Simulation summary

1. AuCs4O2RbTe (P4/mmm): WC (remark: doubtful: it includes the strain energy of another functional's geometry) E_f -1.0 eV per atom
2. S6Sn5 (C2/m): DFT-PBEsol E_f -0.4 eV per atom